HSE03 run on monoclinic Li₂Na₃O₄Ru in C2, #5 finished: computed band gap = 2.73 eV
DFT-r2SCAN run on monoclinic AlLaZn in C2/m, #12 finished: volume = 23.1 Å³/atom
PET-MAD-S 1.6 (machine-learned potential) run on rhombohedral InScTe₂ in R3̄m, #166 finished: formation energy = -1.02 eV/atom
DFT-HSE06 run on rhombohedral Al₄Co₂PtRu in R3̄m, #166, neutral ruthenium-on-platinum antisite defect (RuPt), 32-atom supercell, referenced to the pure elements (remark: doubtful: it includes the strain energy of another functional's geometry) finished: formation energy = -0.37 eV
r2SCAN+rVV10 run on tetragonal CuNi₂Ti in P4/mmm, #123, neutral titanium-on-nickel antisite defect (TiNi), 32-atom supercell, referenced to the pure elements finished: formation energy = 1.28 eV
DFT-r2SCAN run on monoclinic SSe₃V₅ in Cm, #8 finished: computed band gap = 0.00 eV
DFT-HSE06 run on trigonal BrCuINa(112̄0) surface in P3m1, #156, 4.3 Å slab finished: surface energy = 0.09 J/m2
DFT-HSE06 run on ZrPdAs in P63/mmc, Zn substituting for Pd, 1 in 12 (remark: doubtful: it includes the strain energy of another functional's geometry) finished: substitution energy = 1.76 eV
DFT-PBEsol run on monoclinic Mo₃NbV in C2/c, #15, titanium atom occupying a molybdenum lattice site (Ti_Mo) (next to 7 Mo, 6 Nb and 1 V), 1 of 18 replaced finished: substitution energy = 0.01 eV
PBEsol+DMFT run on full-Heusler HfNi₂Sn finished: largest lasting moment of a d shell in the paramagnet = 0.058 μB, largest instantaneous moment of a d shell = 0.969 μB, mass enhancement of the quasiparticles = 1.201
DFT-HSE06 run on LiCd2AlSe4 in I-4, Ga substituting for Al, 1 in 5 (remark: doubtful: it includes the strain energy of another functional's geometry) finished: substitution energy = 0.79 eV
DFT-PBEsol run on hexagonal CdCu₃GaMg in P6₃mc, #186 finished: density of states within about 0.4 eV of the Fermi level = 0.199 states/eV per atom, energy of mixing from Mg2Cu3Ga and Cd2Cu3Ga in the P63/mmc structure = -22.70 meV/atom
DFT-r2SCAN run on YScPd2 in Fm-3m finished: formation energy = -0.89 eV/atom
DFT-HSE06 run on hexagonal In₅Sr(101̄0) surface in P6/mmm, #191, 4.5 Å slab finished: computed band gap = 0.00 eV
DFT-r2SCAN run on monoclinic C₂Hf₄N₅Zr₃ in Cm, #8 finished: density of states within about 0.4 eV of the Fermi level = 0.265 states/eV per atom
DFT (LDA) run on trigonal Mo₃S₂Te₆Ti in P3m1, #156, neutral sulfur vacancy (VS) (site 1 of 2), 36-atom supercell, referenced to the pure elements (remark: doubtful: it includes the strain energy of another functional's geometry) finished: formation energy = 2.99 eV